DFT results

crystal; space group; case; theory; calculated energy gap [eV]; expt.
BaAg2; P6/mmm, hexagonal; -; HSE; 0.00; -
Ga8TeSe4S3; P3m1, trigonal; 4 GPa; HSE06+D3; 0.85; -
full-Heusler HfNi2Sn; Fm-3m; -; LDA; 0.00; band gap = 0 eV (Heusler, a metal, no gap)
ZrNbSi2Bi2; P4mm, tetragonal; ε_[001] = -2.4%, uniaxial; HSE; 0.00; -